Crystal	Space group	System	Method	¹³C isotropic hyperfine parameter a_iso [MHz]	Axial component b of the carbon-13 hyperfine tensor (A∥ = a + 2b) [MHz]	net unpaired spin inside the atomic Voronoi polyhedron [electrons]
3C-SiC	F-43m	B on Si's site next to B on Si's site, 3C polytype, charge -1, spin 1/2, about Cs symmetry, nucleus: C with 1 B at 1.79 Å and 3 Si at 1.88 Å, 2.72 Å from the atom with the most spin	DD-PBE0 on HSE06 geometries	43.9	6.68	0.067